Simulation summary

Task: estimate the r²SCAN result for the V_Si–He complex in TiSi (Pnma) (remark: not checked against measurements).
Answer: base-10 logarithm of the number of vacancies per host atom needed to bind half of the helium atoms at 100 °C -39.6, base-10 logarithm of the number of vacancies per host atom needed to bind half of the helium atoms at 400 °C -22.0 and base-10 logarithm of the number of vacancies per host atom needed to bind half of the helium atoms at 800 °C -13.9